Computed values

With transition-state theory on r²SCAN+rVV10, we obtain for the etch step Cl2(g) → Cl (on a further Si) + Cl (on a further Si), with the surface's Si-Si parted (the first reaction of Cl2 near the C-Si back bond of (*Si)2CCl2; once the site has reacted with 1 Cl2; C in place of the reacting Si atom) on Si(100)-(2×1), with one Cl on each dimer atom (1.18 nm² cell) (remark: this method missed its lab check on barriers; another bond may react more easily; includes the strain of a crowded layer) a log10 of the reaction rate per free site in s⁻¹ from the gas phase at 1 Torr and 25 °C of -6.4, a log10 of the reaction rate per free site in s⁻¹ from the gas phase at 1 Torr and 250 °C of -2.7, a log10 of the reaction rate per free site in s⁻¹ from the gas phase at 1 Torr and 600 °C of -0.6, a log10 k (k in s⁻¹, reaction from the adsorbed state, 25 °C) of -0.2 and a log10 k (k in s⁻¹, reaction from the adsorbed state, 250 °C) of 4.8.
Calculations on the etch step (*O)2SiF2 + CHF3(g) → (*O)SiF3 + *OCHF2 (CHF3 breaking the Si-O back bond; once the site has reacted with 1 HF) on (101) surface of α-cristobalite SiO$_{2}$ with a single-silanol density of 4.9 nm⁻² (computational cell spanning 1.63 nm² in the surface plane) with transition-state theory on HSE06-D3(BJ)//r²SCAN+rVV10 (remark: r2SCAN+rVV10 missed its lab check on barriers) yield a log10 of the reaction rate per free site in s⁻¹ from the gas phase at 1 Torr and 25 °C of -39.2, a log10 of the reaction rate per free site in s⁻¹ from the gas phase at 1 Torr and 250 °C of -21.8, a log10 of the reaction rate per free site in s⁻¹ from the gas phase at 1 Torr and 600 °C of -12.3, a log10 k (k in s⁻¹, reaction from the adsorbed state, 25 °C) of -31.7 and a log10 k (k in s⁻¹, reaction from the adsorbed state, 250 °C) of -13.2.